First-principles data

| crystal | space group | functional | average DOS within approximately ±0.4 eV of the Fermi level [states/eV per atom] | spin polarization ratio near the Fermi energy [%] | maximum local spin moment [Bohr magnetons] |
|---|---|---|---|---|---|
| Ni5FeB4 | C2/m, monoclinic | r2SCAN | 0.433 | -16.45 | 2.210 |